Within r2SCAN + defect scattering theory, Mo vacancy in MoSi2 (I4/mmm) (remark: not checked against measurements; only the initial slope, as a whole at.% may add far less) is found to have a residual resistivity in the dilute limit (averaged over directions) of 82.2 μΩ cm per at.%, a residual resistivity in the dilute limit (along a) of 107 μΩ cm per at.% and a residual resistivity in the dilute limit (along c) of 32.5 μΩ cm per at.%.

Within transition-state theory on r2SCAN+rVV10, pentakis(dimethylamido)tantalum adsorbed on a full inhibitor layer of aniline (bound by aniline → C6H6N* + ½ H2; 2.0 per nm²), less one molecule per cell, on W(110) (clean surface) (1.48 nm² supercell) (remark: not checked against measurements; with estimated vibrations) is found to have a Arrhenius activation energy of molecular desorption (250 °C) of 1.14 eV, a log10 of the prefactor of molecular desorption in s⁻¹ (250 °C) of 19.6, a log10 of the rate constant of molecular desorption in s⁻¹ (150 °C) of 6.0, a log10 of the rate constant of molecular desorption in s⁻¹ (250 °C) of 8.6 and a log10 of the rate constant of molecular desorption in s⁻¹ (350 °C) of 10.4.

Within ωB97M-V//ωB97X-D3(BJ), gaseous RuBr2(CO)2 (name: dibromodicarbonylruthenium) (remark: not checked against measurements; a ground state's spin is unsure) is found to have an adiabatic ionization energy of 9.07 eV.

A Zn atom (bonded to 4 O; 3.61 Å from the defect) at interstitial H (charge -1; as H on metal; nearest metals Ga at 1.6 Å, Zn at 2.1 Å, Ga at 2.7 Å, Ga at 3.1 Å and Ga at 3.2 Å) in amorphous 1:2:1 indium-gallium-zinc oxide was studied in r2SCAN (remark: such values missed their lab check; a learned potential made the glass; usually not the lowest form at this charge; includes a lasting rearrangement of the glass), where its quadrupole coupling C_Q of ⁶⁷Zn equals 35.6 MHz and its field-gradient asymmetry η equals 0.34.

the gas-phase reaction InH2(SiMe3) → InH2 + SiMe3 was studied in CCSD(T)//PBE0-D3(BJ) (remark: not checked against measurements), where its bond dissociation enthalpy at 298 K equals 261.7 kJ/mol.

Within r2SCAN+rVV10, a C atom (bonded to 4 F) of intact adsorbed CF4 on hydroxylated (-111) surface of monoclinic HfO2 with 2.3 terminal and 2.3 bridging OH groups per nm² (adsorption density 0.76 nm⁻²) is found to have a shortest bond length C-F of 1.31 Å, a longest bond length C-F of 1.35 Å and a height above the adsorbate-free surface's top heavy atom of 1.6 Å.

Within r2SCAN, an O atom (bonded to 1 In and 2 Ga; 2.76 Å from the defect) at an O vacancy holding one H (charge -1; as H on metal; the missing O was bonded to 3 Ga; nearest metals Ga at 1.8 Å, Ga at 2.2 Å, Ga at 2.4 Å, Ga at 2.8 Å and Zn at 3.2 Å) in amorphous 1:4:1 indium-gallium-zinc oxide (remark: such values missed their lab check; a learned potential made the glass; it may ionize in a larger cell; metals trap two of the electrons, and in HSE06 such forms are almost never as stable as charge +1) is found to have a quadrupole coupling C_Q of ¹⁷O of 5.71 MHz and a field-gradient asymmetry η of 0.39.

the Σ99 (557)[1-10] symmetric tilt grain boundary in diamond-cubic Ge was studied in r2SCAN (remark: not checked against measurements; a lower structure may exist; may depend on the cell's size), where its work of separation to the crystal's plain, relaxed faces equals 1.92 J/m².

Within r2SCAN, substitutional Ca on the Zn site (Ca_Zn) in GaInO4Zn (R3m) (ordered host, defect in charge state 0) is found to have a displacement of Ca from the lattice site of 0.02 Å.

Within LDA, rutile TiO2 with 1 Ba for Ti and 2 interstitial H in 8 formula units (lowest arrangement found, stress-free, space group Cm, the ideal rutile cell's axes a ≤ b, single domain at 0 K and fixed strain) (remark: the same calculation in r2SCAN+rVV10 missed its lab check; the rutile cell is partly reconstructed; undoped rutile TiO2 comes out much too soft) is found to have a lowest principal static permittivity of 14.0, a middle principal static permittivity of 31.0 and a highest principal static permittivity of 50.2.

Within HSE06-D3(BJ)//r2SCAN+rVV10, the reaction Ga* + 3 F* + 3 CH3COOH(g) → Ga vacancy + Ga(CH3COO)3(g) + 3 HF(g) at a top Ga atom (originally bonded to 3 F and 2 O) on (010) surface of fluorinated β-Ga2O3, 11.6 F atoms/nm² (1.37 nm² surface cell) (remark: r2SCAN+rVV10 missed its lab check on which materials etch; the surface is metastable, as it has a lower form) is found to have an overall reaction energy per atom removed of 3.59 eV.

Within rev-vdW-DF2//r2SCAN+rVV10, the reaction [C6H6N]* + Hf(NMe2)4 → NMe2* + [C6H6N]Hf(NMe2)3 (Hf(NMe2)4 = tetrakis(dimethylamido)hafnium) at a full inhibitor layer of aniline (bound by aniline + OH* → C6H6N* + H2O; 4.2 per nm²), less one molecule per cell, on Cu2O(100) surface bearing 5.6 bridging OH groups per nm², representing the native oxide of copper (1.43 nm² supercell) (remark: not checked against measurements; the separated products may be too high) is found to have a reaction energy (from the separated reactants to the separated products) of 1.19 eV.

Within optB88-vdW//rev-vdW-DF2, the reaction HfI* → Hf* + I* on Si-terminated HfSi(210) (axes b < c < a) (remark: the same calculation in rev-vdW-DF2 missed its lab check; the top lies below the separated reactants or products) is found to have an activation barrier from the adsorbed reactant of 0.84 eV.

An O atom (neighbours Zn at 1.96 Å (which has 3 O), Zn at 1.98 Å (4 O), Zn at 2.05 Å (4 O), Zn at 2.18 Å (4 O); 2.46 Å from the defect) at an O vacancy (charge +1; the missing O was bonded to 4 Zn; nearest metals Zn at 1.9 Å, Zn at 2.1 Å, Zn at 2.3 Å, Zn at 2.4 Å and Zn at 3.4 Å) in amorphous indium-zinc oxide (1:3 In:Zn) was studied in HSE06 on r2SCAN geometries (remark: not checked against measurements; a learned potential made the glass; the structure isn't a minimum in HSE06; it may ionize in a larger cell; this form is never the stable one in HSE06), where its isotropic ¹⁷O hyperfine coupling equals -75.0 MHz, its principal ¹⁷O hyperfine value (smallest in size) equals -67.0 MHz, its principal ¹⁷O hyperfine value (middle in size) equals -67.7 MHz and its principal ¹⁷O hyperfine value (largest in size) equals -90.2 MHz.

A surface Rh atom (bonded to 9 Rh, and to O of the adsorbate; 0.1 Å above the adsorbate-free surface's top heavy atom) beside the adsorbed product of the step MoO2Cl* → MoO2* + Cl* (earlier: MoO2Cl2 dissociates at its bond to Cl) on bare Rh(111) (coverage 1.01 per nm²) was studied in PBEsol ΔSCF on r2SCAN+rVV10 geometries (remark: its lab check passed, but had no case like this; the product may have lower forms), where its core-level Rh 3d5/2 binding energy (from the Fermi level, calibrated to one measured line) equals 307.13 eV and its core-level Rh 3d5/2 binding-energy shift (relative to the substrate's own line) equals -0.09 eV.

Within r2SCAN+rVV10, a regular Si-N bond near the interface of Si3N4 on the polar faces of GaN (1.1 Å into the amorphous Si3N4 from interface 2, the N face, (000-1), of GaN against Si3N4, total charge 0, reaction: Si-N + H2O → Si-OH + H-N) (remark: one path at one site in one model; the bonds that change differ from those named; an end point may not be fully relaxed; may include a change elsewhere in the stack; more than one step, with one saddle converged; not checked against measurements) is found to have an energy of the transition state relative to the neutral site alone and H2O in the gas of 1.21 eV.

F at an interstitial site (F_i) in anatase O2Ti was studied in DD-RSH-CAM (remark: a lower state may be missing; the carriers may be the host's own; a charge may not be stable; the guest may have taken a host atom's site; this method missed its lab check), where its highest stable charge equals 3 e.

Within r2SCAN ΔSCF on r2SCAN+rVV10 geometries, a surface Ni atom (bonded to 4 Si, and to Cl of the adsorbate; 0.2 Å above the adsorbate-free surface's top heavy atom; one of 2 alike) beside reacted WOCl4 (split into Cl3OW (on Ni and Si) and Cl (on Si)) on clean NiSi(010) surface (indexed in Pnma with b as the shortest axis) (adsorption density 0.89 nm⁻²) (remark: its lab check passed, but had no case like this; the thin slab distorts; the surface is metastable, as it has a lower form; other products may be lower) is found to have a core-level Ni 2p3/2 binding-energy shift (relative to the substrate's own line) of -0.93 eV, an initial-state part of the Ni 2p3/2 shift (relative to the substrate's own line) of -0.84 eV and a final-state (screening) part of the Ni 2p3/2 shift (relative to the substrate's own line) of -0.09 eV.

H⁻ production by DEA to gas-phase SiHF2Br with SiF2Br as the neutral fragment was studied in B2GP-PLYP-D3(BJ)//ωB97X-D3(BJ) (remark: not checked against measurements), where its thermochemical threshold energy at 0 K equals 3.46 eV.

The etch step HCl(g) → Cl (on 1 Si) + H (on 1 N) (HCl splitting its H-Cl bond, starting over Si and N) on clean (0001) face of beta-Si3N4 (1.50 nm² surface cell) was studied in rev-vdW-DF2//r2SCAN+rVV10 (remark: not checked against measurements; the surface is metastable, as it has a lower form), where its adsorption energy before reaction (negative if bound) equals -0.70 eV and its reaction energy (from the separated reactants to the product) equals -3.39 eV.

Within rev-vdW-DF2, Al(iPr2AMD)(CH3)2 adsorbed on NiAl(110) with mixed Al–Ni termination (iPr-amd: N,N'-diisopropylacetamidinate) (remark: this method missed its lab check on binding energies) is found to have a harmonic free energy of adsorption at 10 Pa (200 °C) of 0.61 eV, a harmonic free energy of adsorption at 10 Pa (300 °C) of 0.90 eV and a harmonic free energy of adsorption at 10 Pa (400 °C) of 1.18 eV.

An In atom (in CH3In; bonded to C, and to N and Ga of the surface) of reacted InMe3 (split into CH3In (on Ga and N), CH3 (on N) and CH3 (on Ga)) on pristine GaN (10-10) facet (adsorption density 1.01 nm⁻²) was studied in r2SCAN on r2SCAN+rVV10 geometries (remark: other products may be lower), where its Bader charge of In (ground state) equals 0.84 e, its Bader charge of In (with the core hole, counting its charge) equals 1.15 e and its adsorbate's gain of Bader electrons with the core hole (which overstates the charge transfer) equals 0.48.

Within PBE0-D3(BJ)//ωB97X-D3(BJ), the gas-phase dissociative ionization e⁻ + FeBr(CO)2 → FeBr(CO)⁺ + CO + 2 e⁻ (remark: not checked against measurements; a ground state's spin is unsure) is found to have a thermochemical threshold energy at 0 K of 9.04 eV.

Within transition-state theory on r2SCAN+rVV10, the etch step (*O)2Si(OH)2 + HCl(g) → (*O)SiCl(OH)2 + *OH (HCl breaking the Si-O back bond) on α-quartz SiO2(0001) with 9.7 geminal silanols per nm² (1.44 nm² cell) (remark: this method missed its lab check on barriers) is found to have a log10 of the rate of crossing the barrier in s⁻¹ (from the gas at 1 Torr, per free site, 25 °C) of -24.0, a log10 of the rate of crossing the barrier in s⁻¹ (from the gas at 1 Torr, per free site, 250 °C) of -12.8, a log10 of the rate of crossing the barrier in s⁻¹ (from the gas at 1 Torr, per free site, 600 °C) of -6.7, a log10 of the rate constant of crossing the barrier in s⁻¹ (from the adsorbed state, 25 °C) of -18.8, a log10 of the rate constant of crossing the barrier in s⁻¹ (from the adsorbed state, 250 °C) of -5.9 and a log10 of the rate constant of crossing the barrier in s⁻¹ (from the adsorbed state, 600 °C) of 1.0.